{"compound": "LaTlSe2", "space_group": "P63/mmc", "method": "r2SCAN+rVV10", "density of states effective mass for electrons [m₀]": 3.5, "conduction-band effective DOS at 300 K [cm^-3]": 1.6e+20, "energy of the next conduction band above the lowest one [eV]": 0.00, "effective mass of holes [m₀]": 0.40, "hole density-of-states effective mass [m₀]": 0.40, "Nv at 300 K [cm^-3]": 6.2e+18}